First-principles data

Compound, Symmetry, System, Theory, Remark, Result
zinc-blende CdTe, F-43m, "Sn on Cd's site, in its lowest form at each charge", DFT-HSE06, not checked against measurements, "relaxation volume (charge +2, Fermi level at the valence band top) 17.5 Å³; relaxation volume (charge +2, Fermi level at the conduction band bottom) 45.0 Å³; slope of the formation energy with tensile biaxial strain in the (001) plane (charge +2, Fermi level at the valence band top) -30 meV/%; slope of the formation energy with tensile strain under uniaxial stress along [110] (charge +2, Fermi level at the valence band top) -15 meV/%"
amorphous indium zinc oxide with an atomic In:Zn ratio of 1:3, -, "Zn atom (bonded to 5 O at 1.93 to 2.41 Å), defect-free, melt-quenched sample 6", DFT-r2SCAN, such values missed their lab check; a learned potential made the glass, quadrupole coupling C_Q of ⁶⁷Zn -25.3 MHz; field-gradient asymmetry η 0.44
"N in bcc Ta at the Σ = 3 symmetric tilt boundary, GB plane (112), rotation axis [1-10]", -, one segregated atom for every 0.80 nm² of boundary, DFT-PBEsol, the same calculation in r2SCAN missed its lab check, segregation energy from an interstitial site in bulk Ta (negative if bound) (most stable site) -0.42 eV
niobium trialuminide (NbAl3), "I4/mmm, #139", "migration of the N interstitial, at the energy maximum along the (001) in-plane migration path, N 4-fold coordinated by Al", DFT-r2SCAN, -, vibrational energy ħω of N in the fixed host (lower of two modes across the path) 44 meV; vibrational energy ħω of N in the fixed host (higher of two modes across the path) 115 meV
cleavage of SiH2I2* into SiH2I* + I* on a tetragonal WSi2(112) slab terminated by Si and pre-covered by 4.0 N(CH3)2 per nm², -, slab cell with a surface area of 1.24 nm², rev-vdW-DF2, "this method missed its lab check on clean surfaces' barriers; the barrier may be too high, as the path starts above the reactants' lowest state; the saddle has no imaginary mode on a rigid slab; the layer rearranges into a higher form than its reference, and a lower one may exist", activation barrier from the adsorbed reactant 0.82 eV; reverse activation barrier from the separately adsorbed products 1.73 eV; energy of the transition state relative to the gas-phase reactant 0.44 eV
glassy In2O3, -, "O atom (bonded to 3 In; 3.57 Å from the defect) at an O vacancy holding two H (charge 0; as two H on metals; the missing O was bonded to 4 In; nearest metals In at 2.1 Å, In at 2.2 Å, In at 2.4 Å, In at 2.9 Å and In at 3.9 Å)", LAK on r2SCAN geometries, such values missed their lab check; a learned potential made the glass, quadrupole coupling C_Q of ¹⁷O 5.21 MHz
Sn in place of one Ti atom 2.2 Å below the Ti(0001) surface, -, -, r2SCAN+rVV10 on rescaled rev-vdW-DF2 geometries, "the same calculation in rev-vdW-DF2 missed its lab check on pure metals; magnetic, but relaxed without spin", "substitution energy (Sn taken from solid α-Sn, Ti returned to solid Ti) -0.89 eV"
bare (1-102) surface of α-Al2O3, -, "surface Al atom (bonded to 5 O, and to S of the adsorbate; level with the adsorbate-free surface's top heavy atom) beside reacted EtSH (split into C2H5S (on Al) and H (on O)), θ = 0.82 nm⁻²", r2SCAN ΔSCF on r2SCAN+rVV10 geometries, "its lab check passed, but had no case like this; other products may be lower", core-level Al 2p3/2 binding-energy shift (relative to the substrate's own line) -0.26 eV; initial-state part of the Al 2p3/2 shift (relative to the substrate's own line) -0.22 eV; final-state (screening) part of the Al 2p3/2 shift (relative to the substrate's own line) -0.04 eV
SiO2 on Si0.5Ge0.5(001) strained to Si, -, "Si dangling bond (backed by two Si and one Ge, a model of the Pb1 centre) near the interface, 1.0 Å into the Si0.5Ge0.5 from interface 1, total charge 0, reaction: Si• + HCl → Si-Cl + H", DFT-HSE06, one path at one site in one model; not checked against measurements, reaction energy (final less initial state) 1.29 eV
amorphous SiO2 on amorphous InGaZnO4 (model 2), -, "added F atom (bonded to 1 Sn at 2.10 Å, 1 Ga at 2.12 Å and 1 Zn at 2.18 Å; 5.9 Å into the amorphous InGaZnO4 from the interface) at Sn on Ga's site with added F (charge 0; 5.0 Å into the amorphous InGaZnO4 from the interface) in a stack", PBEsol ΔSCF on HSE06 geometries, atoms' shifts narrowly missed their lab check; one small model of the interface, "core-level F 1s binding energy (from the valence band maximum of amorphous InGaZnO4, calibrated to one measured line) 683.13 eV"
α-cristobalite SiO2(101) surface with 4.9 single silanol groups/nm², -, "reaction O-AlCl(OH)* + H2O → O-Al(OH)2* + HCl (co-reactant's ligand exchange; following O-H* + AlCl3 → O-AlCl2* + HCl and then O-AlCl2* + H2O → O-AlCl(OH)* + HCl; the grafted Al is bonded to one O and one OH of the surface), A_cell = 1.63 nm²", r2SCAN+rVV10, -, "theoretical gap of the thin slab with its surface states (before the step) 6.37 eV; theoretical gap of the thin slab with its surface states (after the step, with any gaseous product gone) 6.20 eV"
the reaction cyclo[CCHCHCHCHCH]* + O* → cyclo[CCCHCHCHCH]* + OH* on Rh(100), -, -, RPBE//rev-vdW-DF2, not checked against measurements, reaction energy (each species adsorbed separately) -0.35 eV
OH adsorbed on Mo(321) precovered with 7.2 Cl per nm², -, 1.11 nm² cell, rev-vdW-DF2, -, net Bader charge on the adsorbate -0.55 e; work function change on adsorption -0.13 eV; highest harmonic wavenumber of the adsorbate 3603 cm-1
diffusion of the pair of substitutional Si and a vacancy on Ta sites along the (10-13) twin boundary in WC-type TaN, -, -, RPBE, not checked against measurements; not relaxed in its magnetic state, "migration barrier in the easiest direction minus the bulk's -0.98 eV; migration barrier in the easiest direction minus the bulk's, plus the segregation energy -3.96 eV"
amorphous indium gallium oxide with an atomic In:Ga ratio of 1:2, -, "O atom (bonded to 3 Ga; to 1 In and 3 Ga without the defect; 2.59 Å from the defect) at an O vacancy holding one H (charge -1; as H on metal; the missing O was bonded to 2 In and 1 Ga; nearest metals In at 1.6 Å, Ga at 1.8 Å, In at 2.5 Å, Ga at 3.1 Å and Ga at 3.3 Å)", DFT-r2SCAN, "such values missed their lab check; a learned potential made the glass; metals trap two of the electrons, and in HSE06 such forms are almost never as stable as charge +1", quadrupole coupling C_Q of ¹⁷O 3.78 MHz; field-gradient asymmetry η 0.50
amorphous indium zinc oxide with an atomic In:Zn ratio of 5:1, -, "O atom (bonded to 4 In; 2.92 Å from the defect) at an O vacancy (charge 0; the missing O was bonded to 3 In and 1 Zn; nearest metals In at 2.1 Å, Zn at 2.1 Å, In at 2.1 Å, In at 2.4 Å and In at 3.8 Å)", HSE06 on r2SCAN geometries, such values missed their lab check; a learned potential made the glass; it may ionize in a larger cell, quadrupole coupling C_Q of ¹⁷O -2.34 MHz
SiON wet-etch step in which H2PO4⁻ cleaves the Si-O bond of the model cluster Si(NH2)2(OH)-OSiH3 in water, -, "associative attack at 1 molar etchant, with 3 more water molecules included explicitly", ωB97M-V/SMD//B3LYP-D4, this method missed its lab check, "Gibbs energy of the reactant complex relative to the separated reactants (25 °C) 12.7 kJ/mol; Gibbs energy of the first transition state relative to the separated reactants (Si-O forms and H transfer, 25 °C) 35.0 kJ/mol; Gibbs energy of the intermediate relative to the separated reactants (adduct, 25 °C) -25.3 kJ/mol; Gibbs energy of the second transition state relative to the separated reactants (Si-O breaks and H transfer, 25 °C) 34.4 kJ/mol; Gibbs energy of the product complex relative to the separated reactants (25 °C) 17.6 kJ/mol"
amorphous indium gallium oxide with an atomic In:Ga ratio of 3:1, -, "Ga atom (bonded to 5 O; 3.75 Å from the defect) at an O vacancy holding one H (charge +1; as H on metal; the missing O was bonded to 3 In and 1 Ga; nearest metals In at 2.0 Å, In at 2.1 Å, Ga at 2.1 Å, In at 2.7 Å and Ga at 3.7 Å)", DFT-r2SCAN, such values missed their lab check; a learned potential made the glass, quadrupole coupling C_Q of ⁷¹Ga 8.9 MHz; field-gradient asymmetry η 0.13
OH-functionalized Si(111) surface with one group bonded to each top-layer Si, -, "gain peak (mostly the O-H stretch of OH bonded to Hf and Si; the higher in wavenumber of 2 such) in the infrared difference spectrum (after less before, reacting groups only, field normal to the surface, 20 cm-1 line width) of the step O-H* + HfCl4 → O-HfCl3* + HCl, 1.2 nm² per periodic cell", r2SCAN+rVV10, not checked against measurements; an idealized termination; the product may have lower forms, "infrared intensity gained (per cell, as that of one line of the same height) 17 km/mol"
amorphous In-Ga-Zn oxide (In:Ga:Zn = 5:1:6), -, "O atom (bonded to 3 In and 1 Zn; 3.21 Å from the defect) at interstitial H (charge -1; as a hydroxyl; nearest metals Zn at 2.3 Å, In at 2.5 Å, Ga at 2.8 Å, In at 3.0 Å and Zn at 3.2 Å)", DFT-r2SCAN, "not checked against measurements; a learned potential made the glass; it may ionize in a larger cell; metals trap two of the electrons, and in HSE06 such forms are almost never as stable as charge +1; includes a lasting rearrangement of the glass; without the cell's charged background, about 0.2 eV higher per unit of positive charge; with the core hole its sign may differ", initial-state O 1s binding-energy shift (relative to its element's mean in the defect-free film) 0.15 eV; initial-state O 1s binding-energy shift (relative to the same atom without the defect) -0.19 eV
a-In–Ga–Zn–O with cation ratio In:Ga:Zn = 1:2:1, -, "O atom (neighbours Ga at 1.92 Å (which has 4 O), Ga at 1.94 Å (4 O), In at 2.34 Å (5 O), In at 2.38 Å (6 O); 3.14 Å from the defect) at an O vacancy with two H 2.4 and 2.7 Å away (charge +1; as H2; the missing O was bonded to 1 In, 1 Ga and 1 Zn; the metals nearest to the vacant site are Ga at 2.0 Å, Zn at 2.0 Å, In at 2.9 Å, Ga at 3.1 Å and Ga at 3.2 Å)", HSE06 on r2SCAN geometries, a learned potential made the glass; this form is never the stable one in HSE06, net s spin on the atom (in its PAW sphere) 0.004 electrons; net p spin on the atom (in its PAW sphere) 0.045 electrons
rhombohedral Bi2Te3, R-3m, interstitial Ni, DFT-HSE06, a lower state may be missing; a charge may not be stable; this method missed its lab check on levels, zero phonon line (electron capture at charge +2) 0.71 eV; relaxation energy (electron capture at charge +2) 0.15 eV; mean phonon energy (electron capture at charge +2) 12 meV; lower bound on the Huang Rhys factor (electron capture at charge +2) 12.2; classical barrier to nonradiative capture (electron capture at charge +2) 0.53 eV; emission peak if radiative (electron capture at charge +2) 0.56 eV
reaction 1/2 ZrSi2(s) + SiH2Cl2(g) → 2 Si(s) + 1/2 ZrCl4(g) + H2(g), -, -, RPBE//rev-vdW-DF2, "this method missed its lab check, putting depositions too far uphill", electronic reaction energy -0.38 eV; reaction free energy with each gas at 1 bar (200 °C) -0.63 eV; reaction free energy with each gas at 1 bar (300 °C) -0.67 eV; reaction free energy with each gas at 1 bar (400 °C) -0.72 eV
volume diffusion of argon in ruthenium, -, -, DFT-PBEsol, the same calculation in r2SCAN missed its lab check, activation energy including any defect formation 4.08 eV
zirconia (ZrO2), "P42/nmc, #137", Co incorporated on the Zr sublattice, G0W0 from r2SCAN + r2SCAN relaxation energies, less sure for a partly filled d or f shell; a charge may not be stable; a lower state may be missing; an unsure finite-size correction; the host's gap may be too narrow; not converged with the cell's size; not checked against measurements, transition level above valence band (-4/-5) 5.66 eV
bare AlSb(110) surface, -, "reaction Ga(C2H5)3(g) → Ga(C2H5)2* + C2H5* (dissociative adsorption; Ga(C2H5)2 goes to the Sb atom and C2H5 to the Al atom) at two bonded surface atoms (bare Al and bare Sb), in-plane supercell area 1.61 nm²", ωB97M-V//r2SCAN+rVV10, r2SCAN+rVV10 missed its lab check on barriers, activation barrier (from the adsorbed state) -0.01 eV; transition-state energy (relative to the separated reactants) -1.32 eV; reverse barrier 0.49 eV; overall barrier (largest rise from any state to a later one) 0.00 eV
HfS2 (P-3m1) with 1.04% of the S sites occupied by N (3.1×10²⁰ cm⁻³), -, "bulk layered host at its undoped r2SCAN+rVV10 lattice constants, regularly spaced neutral dopants, without spin-orbit effects", LAK on r2SCAN+rVV10 geometries, not checked against measurements, "band velocity relative to the undoped band's (corrected for the array's band folding, at the Fermi surface) 0.96; spectral weight kept by the unfolded band (at the Fermi surface) 97 %; share of the band on N (at the Fermi surface) 0.1 %; share of the band on the replaced atom before doping (at the Fermi surface) 1.0 %"
2-atom Rh nanocluster on the clean (10-10) face of wurtzite-type ZnO, -, "lowest-energy structure found, unreacted with the surface", rev-vdW-DF2, the same calculation in r2SCAN+rVV10 missed its lab check; the intact adatom is only metastable; rests on an intact structure that is metastable against reacting with the surface, binding energy per atom against isolated adatoms (positive if bound) 0.84 eV; energy to detach one atom as an isolated adatom 1.68 eV
palladium silicide (Pd2Si), "P-62m, #189", interstitial Os, PBEsol on r2SCAN geometries, not checked against measurements; it pushes an atom of Pd off its site, solution energy (against bulk Os) 2.09 eV
clean (110) surface of AlAs, -, "reaction GaCl3(g) → GaCl2* + Cl* (dissociative adsorption; GaCl2 goes to the As atom and Cl to the Al atom) at two bonded surface atoms (bare Al and bare As), A_cell = 1.36 nm²", r2SCAN+rVV10, the saddle may be that of another motion; charges from the smooth valence density, Bader charge of the reacting As atom at the transition state -1.43 e; Bader charge of the reacting Al atom at the transition state 2.10 e; Bader charge of the reacting Ga atom at the transition state 1.12 e; Bader charge of the reacting Cl atom at the transition state -0.82 e
amorphous indium gallium oxide with an atomic In:Ga ratio of 1:1, -, "Ga atom (bonded to 4 O; 2.85 Å from the defect) at an O vacancy with one H 2.5 Å away (charge -1; as H on metal; the missing O was bonded to 3 In; the metals nearest to the vacant site are In at 1.6 Å, In at 1.9 Å, In at 2.2 Å, Ga at 3.2 Å and In at 3.5 Å)", DFT-r2SCAN, "such values missed their lab check; a learned potential made the glass; metals trap two of the electrons, and in HSE06 such forms are almost never as stable as charge +1; the sign means little, as η is near 1", quadrupole coupling C_Q of ⁷¹Ga -19.9 MHz; field-gradient asymmetry η 0.95
aqueous-phase [Cu(C3H4N2)2(OH)(H2O)2]+, -, "square pyramidal, doublet, ligand bound by 2 ring N, protonated at ring N ×2; ligand, in any protonation state: pyrazole", ωB97M-V/SMD//B3LYP-D4 with 12 explicit outer waters, -, total intrinsic atomic orbital charge on the outer waters 0.12 e